Computed values

[r2SCAN on r2SCAN+rVV10 geometries] amorphous SiOₓ with x = 1.75 (modelled as Si40O70), one NH3 molecule, at one cell's bottleneck, in a ring of 10 Si and 9 O atoms, centred 1.86 Å from the nearest atom of the undisturbed glass, closest contact H to O 2.09 Å (remark: not checked against measurements; the glass is a bond-switching model; a lower path may be missing): activation energy for permeation, from the gas phase to the top of the easiest path through the glass = 0.75 eV, energy barrier for diffusion along the easiest path through the glass (highest point minus lowest-energy site) = 1.25 eV
[r2SCAN+rVV10] glassy Al3O3N, one N2 molecule, at one cell's bottleneck, in a ring of 5 Al, 1 N and 4 O atoms, centred 1.27 Å from the nearest atom of the undisturbed glass, closest contact N to Al 2.04 Å (remark: not checked against measurements; a learned potential made the glass; bonds of the glass change; for the intact gas, which may also react with the glass; the gas is partly an ion, which semilocal DFT favours; one of the path's saddles is unconfirmed, so the barrier may be too low; a lower path may be missing): activation energy for permeation, from the gas phase to the top of the easiest path through the glass = 5.31 eV, energy barrier for diffusion along the easiest path through the glass (highest point minus lowest-energy site) = 3.06 eV, zero-point vibrational energy correction to the permeation barrier height = 0.08 eV
[rev-vdW-DF2 on r2SCAN+rVV10 geometries] glassy GeSe, one N2 molecule (remark: not checked against measurements; a learned potential made the glass; in some cells a lower path may be missing, or the top is approximate, as no saddle converged, or the barrier is only a lower bound for its path): median Ea for permeation (highest transition state on the easiest route through the glass vs. the free gas, n = 5 cells) = 1.38 eV, median diffusion barrier over 5 cells (highest point on the lowest-barrier path through the glass, relative to the lowest-energy site) = 1.37 eV
[rev-vdW-DF2 on r2SCAN+rVV10 geometries] borosilicate glass with a 4:15 molar ratio of boron to silicon (model composition Si30B8O72), one NH3 molecule, at one cell's bottleneck, in a ring of 8 Si, 2 B and 10 O atoms, centred 2.02 Å from the nearest atom of the undisturbed glass, closest contact H to O 2.28 Å (remark: not checked against measurements; the glass is a bond-switching model): activation energy for permeation, from the gas phase to the top of the easiest path through the glass = -0.01 eV, energy barrier for diffusion along the easiest path through the glass (highest point minus lowest-energy site) = 1.02 eV